First-principles data

Within HSE06 + spin-orbit coupling, electrons in Cu2HgSiTe3S (Cm) is found to have a S (600 K, doping 1e+18 cm⁻³) of -398 μV/K, a S (600 K, doping 1e+19 cm⁻³) of -216 μV/K and a S (600 K, doping 1e+20 cm⁻³) of -89 μV/K.
Positive charge carriers (holes) in BaSrMgTeO6 (F-43m, cubic) was studied in HSE06 + spin-orbit coupling, where its S (600 K, doping 1e+18 cm⁻³) equals 803 μV/K, its S (600 K, doping 1e+19 cm⁻³) equals 604 μV/K, its S (600 K, doping 1e+20 cm⁻³) equals 406 μV/K and its S (600 K, doping 1e+21 cm⁻³) equals 211 μV/K.